Computed values

crystal, symmetry, case, functional, remark, result
Cd2STe, R3m, "(11-20) surface, 8.7 Å film", GGA-PBEsol, -, electron affinity 4.1 eV
Cu3Ni3Sb2, Fmmm, -, MACE-MPA-0 (machine-learned potential), -, elastic Debye temperature 300.8 K
LaZnSi, P-6m2, "(11-20)-oriented surface, slab thickness = 4.2 Å", AM05, -, work function 2.7 eV
FeMn3Co2Pt4, Amm2, -, GGA-PBEsol, not the ground state, energy of formation 0.0 eV/atom
Y2MnNi3Ga4, P-4m2, "neutral Ni vacancy (5-fold site), 30-atom cell, from the pure elements", GGA-PBEsol, -, defect formation energy 0.9 eV
CsNaPo, P4/nmm, -, HSE, -, calculated smallest direct gap 2.122 eV
Sr4MnRe3Si4, I-42m, -, r2SCAN+rVV10, not the ground state, energy of formation -0.3 eV/atom
rutile-type IrO2, -, "Re atom occupying an Ir lattice site, 1/8 substitution", GGA-PBEsol, -, density of states within about 0.4 eV of the Fermi level 0.467 states/eV per atom; spin polarisation near the Fermi level -2.08 %; largest spin moment on one atom 0.320 μB
Li2RaGeTe4, I-42m, -, HSE, -, energy of formation -1.0 eV/atom
ordered Si0.5Ge0.25Sn0.25, I2_12_12_1, "neutral Si-on-Sn antisite defect, 32-site supercell", r²SCAN, -, mean outward shift of the defect site's first shell of neighbours -0.166 Å; largest shift of a host atom 0.171 Å
NbNi2Zn3, P4/mmm, "(110) surface, 8.1 Å film", r²SCAN, -, surface energy 1.8 J/m2
YAg2In, -, "slab cut parallel to the (110) plane, ≈10 Å thick, Ag → Cu substitution at the outermost Ag sites", HSE, -, density of states within about 0.2 eV of the Fermi level 0.404 states/eV per atom
In2AlF6, C2/m, -, r2SCAN+D4, -, density of states within about 0.2 eV of the Fermi level 0.051 states/eV per atom
Cu15IrAl16O32, R-3m, -, r²SCAN, -, lattice constant a 11.38 Å; lattice constant c 17.05 Å
InGa3Se3S, -, "neutral S monovacancy in a sheet, 48-site supercell", optB88-vdW, -, ionization energy 5.6 eV
Nb4Ru5Ir, P-1, "neutral Nb monovacancy (12-fold site), 30-site supercell", BEEF-vdW, -, density of states within about 0.4 eV of the Fermi level 0.753 states/eV per atom